Computed values

1. orthorhombic SiMoN2Br4 (Amm2, No. 38): rev-vdW-DF2 atomic volume 31.0 Å³/atom
2. cubic LiPb2O6I (Fm-3m, No. 225), (111) biaxial strain, ε = -3%: GGA-PBE (remark: doubtful) harmonic mean of the directional hole effective masses 1.652 m_0
3. cubic K4TiSe4 (P-43m, No. 215): PET-OMAD-S (machine-learned potential) Voigt–Reuss–Hill shear modulus 9.03 GPa, VRH Young's modulus 22.98 GPa, elastic stiffness constant C11 34.04 GPa, elastic stiffness constant C12 8.25 GPa, elastic stiffness constant C44 7.09 GPa
4. orthorhombic AgAlO2, +2.4% biaxial strain in (010), no Poisson relaxation: GGA-PBEsol (remark: doubtful) one-third of the trace of the high-frequency dielectric tensor 4.473, static refractive index n(0) averaged over directions 2.115
5. trigonal Cd6S2Se3Te (P3m1, No. 156): PET-MAD-S 1.6 (machine-learned potential) (remark: without LO-TO splitting) ω_max(Γ) 283 cm^-1
6. Nb2SSe2Te (P3m1), P3m1 order with 31% unlike pairs: DFT-LDA density of states within about 0.4 eV of the Fermi energy 0.775 states/eV per atom
7. trigonal CdHgSeTe (P3m1, No. 156): r²SCAN bulk modulus 44 GPa
8. B2 CsCl: GGA-PBE εs 10.0 [lab value: static permittivity = 7.2 (infrared reflectivity oscillator fit)]